Calculated properties

| Compound | Space group | Theory | Result |
|---|---|---|---|
| wolframite-type manganese molybdate | P2/c | r2SCAN+U | maximum spin moment within an atomic sphere 4.11 Bohr magnetons |
| Ca2PdZn2P3 | P63/mmc | DFT-r2SCAN | plasma frequency 3.13 eV; rms electron group velocity at E_F 6.24 ×10⁵ m/s; ρλ 39.5 ×10⁻¹⁶ Ω m²; plasma frequency along the direction where it is lowest 0.37 eV; ħω_p (max) 3.82 eV; electrical resistivity times electron mean free path (ρ·λ) for transport along the best axis 26.5 ×10⁻¹⁶ Ω m² |
| Rb2PbBe2F8 | R-3m | DFT-HSE06 | calculated E_g^dir 7.24 eV; calculated E_g (with SOC) 6.46 eV; calculated smallest direct gap including spin–orbit coupling (SOC) 6.53 eV |
| BaGa2Sn6 | P4/mmm | DFT-r2SCAN | mean atomic volume 27.2 Å³/atom |
| TlRuBr6 | C2/m | DFT-HSE06 | calculated E_g^dir 1.31 eV |
| Rb3NaMg2Br8 | P-3m1 | DFT-HSE06 | calculated E_g^dir 5.31 eV; calculated E_g (with SOC) 5.19 eV; calculated smallest direct gap including spin–orbit coupling (SOC) 5.19 eV |
| PdAu2 | R-3m | DFT-r2SCAN | plasma frequency 6.47 eV; rms electron group velocity at E_F 7.99 ×10⁵ m/s; ρλ 10.2 ×10⁻¹⁶ Ω m²; plasma frequency along the direction where it is lowest 6.27 eV; ħω_p (max) 6.57 eV; electrical resistivity times electron mean free path (ρ·λ) for transport along the best axis 9.36 ×10⁻¹⁶ Ω m² |
| Pu2H2I3Br | P3m1 | r2SCAN+rVV10 shifted to the HSE06 gap | real part of the refractive index at 589 nm with the electric field perpendicular to c 2.25; real part of the refractive index for E ∥ c at 589 nm 2.19 |